Simulation summary

crystal	symmetry	case	theory	remark	result
ilmenite NiO3Ti	-	Ta_{Ni}, substitution level 1/8	BEEF-vdW	not the ground state	net μ_spin per cell 11 μ_B; maximum site-projected spin moment 1.404 μ_B
SrHfZr2N4	R3m	-	DFT-PBEsol	-	mean density of states in a window of roughly ±0.4 eV centred on EF 0.238 states/eV per atom
Ba2SI2	C2/m	-	HSE06+D3	-	lattice constant a 4.761 Å; unit-cell parameter c 33.02 Å; D_calc 4.308 g/cm3; avg. NN distance rNN 3.312 Å; average distance between Ba and its 6 nearest neighbours 3.326 Å
CdHgS2	P-4m2	(100) surface, 14.5 Å film	DFT-PBEsol	-	electron affinity (EA) 4.94 eV
Ba6Ga5N	R-3c	Cd substituting for Ga (4-fold site), 1 in 10	DFT-PBEsol	-	ΔE_sub 0.61 eV
Cs2CuAuBr6	I4/mmm	(100) surface, 3.8 Å film	DFT-PBEsol	-	electron affinity (EA) 5.06 eV
Ni3InSnSe2 (nickel indium tin selenide)	R-3m	Se_{i}^{×}, 28-atom cell, chemical potentials of the pure elements	hybrid DFT (HSE06)	doubtful: it includes the strain energy of another functional's geometry	ΔEf 2.99 eV
Sb4Te3	R-3m	Mg substituting for Sb (6-fold site), 1 in 16	DFT-PBEsol	-	ΔE_sub -1.40 eV
ordered In0.5Ga1.5NAs	R3m	-	PET-MAD-S 1.6 (machine-learned potential)	-	B0 87 GPa
ScFe4P2 (scandium iron phosphide)	P42/mnm	(001) face, 7.0 Å thick	DFT-PBEsol	-	mean density of states in a window of roughly ±0.2 eV centred on EF 0.844 states/eV per atom; spin polarisation of the electronic states near the Fermi level -0.52 %; maximum site-projected spin moment 2.111 μ_B
Sc2TiB6 (scandium titanium boride)	P6/mmm	(10-10) face, 18.5 Å thick	hybrid DFT (HSE06)	-	workfunction 3.66 eV
Ni2AuInSb (nickel gold indium antimonide)	P3m1	(11-20) face, 8.5 Å thick	DFT-PBEsol	-	workfunction 4.63 eV
ordered In0.875Ga0.125Se	R3m	two-dimensional crystal, layer count 1	r2SCAN+rVV10	-	formation enthalpy -0.60 eV per atom
InAu2Sb (indium gold antimonide)	P4/mmm	(110) face, 5.6 Å thick	hybrid DFT (HSE06)	-	calculated band gap 0.00 eV
Al2BGa2P5	Cm	-	GFN1-xTB (tight binding)	-	average volume per atom 19.8 A^3/atom
GdTe2 (gadolinium telluride)	P4/nmm	(100) face, 4.4 Å thick	HISS	doubtful	net spin moment 2.33 Bohr magnetons per atom